Calculated properties

Formula  Symmetry  System  Method  Result
Ta5B6  No. 65  -  DFT (r2SCAN)  density of electronic states g(E) within roughly 0.4 eV on either side of the Fermi level 0.238 states/eV per atom
TaSbS5  No. 63  -  DFT (PBEsol)  density of electronic states g(E) within roughly 0.4 eV on either side of the Fermi level 0.681 states/eV per atom
WMo7N8  P-6m2  -0.8% biaxial strain in the (0001) plane  DFT (PBE)  density of electronic states g(E) within roughly 0.4 eV on either side of the Fermi level 0.405 states/eV per atom; ΔE vs. the undeformed cell 3.211 meV atom⁻¹; average in-plane stress (tensile positive) -5.929 GPa
VO2(B)  No. 12  -3% uniaxial strain along [100]  vdW-DF-cx  density of electronic states g(E) within roughly 0.4 eV on either side of the Fermi level 0.412 states/eV per atom; degree of spin polarisation around EF 80.71 %; largest local spin magnetic moment μ_spin 1.114 μ_B